DFT results

compound; system; method; magnitude of ν_imag [cm⁻¹]; C–H bond length (additional bond between the reactants) [angstrom]; Mayer bond order of the additional C–H bond between the two reactants; Hirshfeld partial charge summed over the first reactant's atoms [e]
transition state of the gas-phase oxidative addition NbCp(CO)3 + CH4 → NbH(CH3)Cp(CO)3; singlet pathway; ωB97X-D3(BJ); 983; 1.63; 0.26; 0.05